First-principles data

NbTaLi2O6 (R3, no. 146), (0001) biaxial strain, ε∥ = -1.5%, ε⊥ = 0 by GGA-PBEsol (remark: doubtful) -> effective mass of electrons 3.92 m0
ScInSiGeO7 (P1) by r²SCAN -> effective mass of electrons 0.45 m0